Computed values

Pb2MoO5 (C2/m); a fit to the RPA's screening (on r2SCAN's bands); inverse range of the screening: 1.27 Å⁻¹
monoclinic BiAg3Se4 (P2_1/c); a fit to the RPA's screening (on r2SCAN's bands); inverse range of the screening: 1.23 Å⁻¹
monoclinic SnGeS3 (P2_1/c); a fit to the RPA's screening (on r2SCAN's bands); inverse range of the screening: 1.21 Å⁻¹
monoclinic Mg2Ca2P3 (C2/m); a fit to the RPA's screening (on r2SCAN's bands); inverse range of the screening: 1.21 Å⁻¹